Calculated properties

LiGdF4 (I41/a) was studied in BLYP, where its volume equals 13.1 Å3/atom.